formula; space group; system; theory; remark; result
gaseous Ti(NMe2)3(OSiH3); -; name: tris(dimethylamido)(siloxo)titanium; binary-encounter-Bethe (BEB) theory on Hartree-Fock orbitals with an ωB97M-V threshold; not checked against measurements; "maximum total electron ionization cross section σ_max 32.0 Å²; electron ionization (EI) cross-section peak energy 76 eV"
monoclinic HfO2; P21/c; Si on Hf's site next to Ti on Hf's site, charge +1, spin 1/2, about C1 symmetry, nucleus: Hf with 7 O at 2.01 to 2.35 Å, 2.35 Å from the atom with the most spin; hybrid DFT (HSE06); "a lower, rearranged state exists; the isotropic part lacks core polarization"; "smallest-magnitude principal value of the ¹⁷⁷Hf hyperfine tensor -20.9 MHz; ¹⁷⁷Hf A-tensor eigenvalue of intermediate magnitude -21.5 MHz; hafnium-177 hyperfine interaction tensor eigenvalue farthest from zero -24.2 MHz"
Mo(N(CH3)2)4* → Mo(CH3NCH2)(N(CH3)2)3* + H* on Mo(110) with 9.1 NH nm⁻² preadsorbed; -; surface cell area 1.75 nm²; harmonic transition-state theory on r2SCAN+rVV10//rev-vdW-DF2; "the same calculation in rev-vdW-DF2 missed its lab check on clean surfaces' barriers; the layer has a lower arrangement that the search missed; the layer rearranges into a higher form than its reference, and a lower one may exist; may be too fast, as any rise to the separated fragments isn't counted"; log10 of the reactive sticking probability at 300 °C, assuming no blocking by the layer -0.1
GaN; -; As-vacancy pair (As(N)–V(N)), net magnetization 0 μB (q = +3), 1 μB (q = +2), metastable geometry for q = +2; DD-r2SCAN; "one charge is never the lowest (negative U); such values missed their lab check"; "energy released on relaxing charge state +3 from the equilibrium geometry of charge state +2 to its own 0.84 eV; Huang–Rhys factor in charge state +3, starting from the geometry of charge state +2 39; effective phonon energy at charge +3, +3/+2 configuration coordinate 18 meV; energy released on relaxing charge state +2 from the equilibrium geometry of charge state +3 to its own 0.94 eV; Huang–Rhys factor in charge state +2, starting from the geometry of charge state +3 41; effective phonon energy at charge +2, +3/+2 configuration coordinate 20 meV"
ZnF2(110); -; "ligand transfer F* + AlCl(CH3)2 → CH3* + AlFCl(CH3), which hands CH3 to a top Zn atom (originally bonded to 5 F; already with 1 CH3 in place of as many F), 1.65 nm² cell"; ωB97M-V//r2SCAN+rVV10; not checked against measurements; "binding energy of the reactant on the surface before reaction (negative if bound) -2.14 eV; reaction energy with products still adsorbed, relative to the separated reactants -1.23 eV"
A-La2O3; -; Rh replacing La (Rh(La)); r2SCAN with HSE06 band edges; a further charge may be stable; most positive thermodynamically stable charge state 3 e
fully NH-covered TiN(111), with NH on the N sites that continue the bulk lattice; -; "Si atom (in C4H13N2Si; bonded to H and 2 N, and to N of the surface) of the adsorbed product of the step N-H* + SiH(NMe2)3 → N-SiH(NMe2)2* + HNMe2, surface coverage 1.08 nm⁻²"; RPBE ΔSCF on r2SCAN+rVV10 geometries; "its lab check passed, but had no case like this; an idealized termination; the product may have lower forms; the hole is probably overscreened in this small cell"; Si 2p3/2 core-level binding energy (CLBE, Fermi-level reference, aligned to one measured peak) 101.43 eV
an extra Y atom in phosphosilicate glass with one P to eight Si; -; charge 0, mean over cells' lowest sites; r2SCAN+rVV10 on r2SCAN geometries; "not checked against measurements; the glass is a bond-switching model"; "solution energy relative to bulk Y -2.36 eV; incorporation energy relative to an isolated Y atom -6.69 eV"
rhombohedral YOF; -; As replacing O (As(O)); DD-RSH-CAM; this method missed its lab check; lowest thermodynamically stable charge state -1 e
hydroxylated α-cristobalite SiO2(101) (single silanols, 4.9 OH/nm²); -; band of the O-H stretch of OH bonded to Si (one mode per cell) at the reacting site before the step Hf-O-H* + HfCl4 → Hf-O-HfCl3* + HCl (earlier: HfCl4 binds at O-H and loses Cl as HCl, then H2O replaces the grafted group's Cl with OH, releasing HCl (three times)), cell area 1.6 nm²; DFT (PBEsol); "not checked against measurements; rough, from few k-points"; in-plane infrared intensity Ix + Iy per cell 200 km/mol
Pt on Ta's site in amorphous TaN; -; mean over sites; RPBE on r2SCAN geometries; "not checked against measurements; a learned potential made the glass; some hops don't start from their lowest state; only 2 sites gave a value; sites were chosen for an easy hop of the host's atom"; E_bind to an adjacent Ta vacancy (> 0 for attraction) 0.16 eV
Ge_2Si≡Ge• near SiO2 on relaxed Si0.25Ge0.75(001); -; 0.5 Å into the Si0.25Ge0.75 from interface 2, total charge 0, reaction: Ge-H + H2O → Ge-OH + H2; r2SCAN + transition-state theory with a kT/h prefactor; "one path at one site in one model; the products have a lower arrangement; not checked against measurements"; "log10 k_−1 (k_−1 in s⁻¹, reverse step, ZPE-corrected) at 125 °C 0.8; log10 k_−1 (k_−1 in s⁻¹, reverse step, ZPE-corrected) at 400 °C 6.0"
Ir(111) with one fcc-bound O atom per four top-layer Ir atoms (2×2 periodicity); -; "surface Ir atom (bonded to 9 Ir, and to C and Cr of the adsorbate; 1.2 Å below the adsorbate-free surface's top heavy atom) beside reacted Cr(CO)6 (split into C4CrO4 (on Ir), CO2 (with O from the slab, with no bond to the surface) and CO (on Ir)), surface coverage 0.98 nm⁻²"; r2SCAN on r2SCAN+rVV10 geometries; other products may be lower; "initial-state Bader charge of Ir (no core hole) -0.07 e; final-state Bader charge of Ir, including the core-hole charge -0.23 e"
amorphous Si2N2O with 1.7 NH2, 3.4 OH and 3.4 NH per nm²; -; etch step (*N)(*O)2Si(NH2) + HCl(g) → (*O)2SiCl(NH2) + *NH (HCl breaking the Si-N back bond), at the Si that starts bonded to O at 1.63, O at 1.64, N at 1.71 and N at 1.72 Å, whose 1.72 Å bond breaks, 1.18 nm² cell; HSE06-D3(BJ)//r2SCAN+rVV10; "its edge-sharing tetrahedra may be unusually reactive; one patch of a glass that a learned potential made; one site of one small amorphous model; the surface is metastable, as it has a lower form"; calculated band gap of the thin slab with adsorbed products, including surface states 5.22 eV
bilayer of α-In2Se3-type Al2Te3 (fourfold side up) on α-In2Se3-type Al2Te3 (fourfold side down) in AbBcA BcAaB stacking; -; stacking listed bottom to top, anions in uppercase; DFT (LDA); not checked against measurements; "valence band edge Ev relative to the vacuum above the top surface -4.340 eV; conduction band minimum relative to the top vacuum level -3.685 eV"
an O dangling bond (backed by two Hf) with Cl in place of the O near the interface of amorphous HfO2 on monolayer MoS2; -; 1.2 Å into the amorphous HfO2 from interface 2; HISS; "one site in one model; shallow levels aren't counted"; energetically favoured defect charge q throughout the energy gap of single-layer MoS2 0.00 e
a shorted capacitor of wurtzite Al0.67Sc0.33N (0001) between Ti-ended TiN(111) electrodes; -; 8 cation planes thick, ordered alloy with zigzag chains of the rarer cation, rock-salt TiN strained to fit the film, abrupt single-domain model, polarized from bottom to top, with one N vacancy in the layer of cation plane 7 from the bottom, one per 55 Å², neutral cell, planes counted from the interface that the polarization points away from; r2SCAN+rVV10; "not checked against measurements; the electrode is strained by up to 5.6%"; "shift of the local bands in cation layer 7 caused by the defect, measured from the Fermi energy -0.70 eV; shift of the local bands in cation layer 8 caused by the defect, measured from the Fermi energy -0.30 eV"
Cl interstitial in amorphous In-Ga-Zn-O (In:Ga:Zn = 4:1:1); -; -; HSE06 (relaxed in HSE06); "a learned potential made the glass; not checked against measurements; a lower hop is often missed; one hop doesn't show how mobile it is"; σ(Em,min) over sites, Cl single hop, q = -1 0.46 eV
clean Si(001)-(2×1) surface; -; "band of the wag of SiH2 bonded to C and Ge (mixed with the rock of CH3 bonded to Si; Si-C stretch of CH3 bonded to Si; one mode per cell) at the reacting site after the step SiH3CH3(g) → SiH2CH3* + H* (at the two atoms of one dimer (bare Si and bare Ge)), cell area 2.4 nm²"; DFT (PBEsol); "not checked against measurements; the product may have lower forms; rough, from few k-points"; in-plane infrared intensity Ix + Iy per cell 28 km/mol
bare rutile TiO2(110); -; "N atom (in C6H14N; bonded to 2 C, and to Ti of the surface) of the adsorbed product of the step SiH3(NiPr2) → SiH3* + NiPr2*, coverage 0.87 per nm²"; r2SCAN ΔSCF on r2SCAN+rVV10 geometries; "its lab check passed, but had no case like this; the product may have lower forms"; N 1s BE (vs. E_vac of the adsorbate-free surface, one-point calibration to experiment) 403.23 eV
gas-phase dissociative ionization e⁻ + BMe3(NHMe2) → BMe3⁺ + HNMe2 + 2 e⁻; -; -; B2GP-PLYP-D3(BJ)//ωB97X-D3(BJ); not checked against measurements; thermochemical threshold Eth(0 K) 10.52 eV
the gas-phase oxidative addition Rh(hfac)(CO)2 + SiH2Cl2 → Rh(SiH2Cl)(hfac)Cl(CO)2; -; hfac: hexafluoroacetylacetonate; ωB97X-D3(BJ); -; "atomic charge of Rh in the first reactant from Hirshfeld population analysis 0.25 e; length of the reacting Si–Cl bond in the second reactant 2.04 angstrom; Mayer bond order of the second reactant's reacting silicon–chlorine bond 1.18; Hirshfeld atomic charge q(Si) in the second reactant 0.35 e"
HfSiO4; I4_1/amd, tetragonal; F-H pair (F(O)–H(i)), charge -1, spin 1/2, about C1 symmetry, nucleus: F with 1 Si at 1.98 Å, 1 H at 2.03 Å and 2 Hf at 2.25 to 2.26 Å, part of the defect, 2.26 Å from the atom with the most spin; r2SCAN on HSE06 geometries; this charge is never the stable one; spin density integrated over the atom's Voronoi cell 0.029 electrons
extra Y atom in fluorosilicate glass (SiOF) with 7% F; -; EF at midgap; DD-PBE0 on r2SCAN geometries; "not checked against measurements; the glass is a bond-switching model"; most stable charge state 1 e